monoclinic RbAgRu2O8 (space group C2/m, #12) was studied in r2SCAN meta-GGA, where its energy of formation equals -0.92 eV/atom.
BaZnMnF7 (space group P21/c) was studied in r²SCAN+U, where its energy of formation equals -3.19 eV/atom.
Within r2SCAN meta-GGA, tetragonal HfGa2Al3 (space group P-4m2, #115) is found to have an energy of formation of -0.22 eV/atom.
tetragonal CoPt2 (space group I4/mmm, #139) was studied in r2SCAN meta-GGA, where its energy of formation equals -0.15 eV/atom.